Calculated properties

tetragonal Hf2Ir2Co2GaAl (P-4m2, tetragonal) by PET-OMat-S (machine-learned potential) (remark: without LO-TO splitting) => maximum zone-center phonon frequency (no LO-TO splitting) 294 1/cm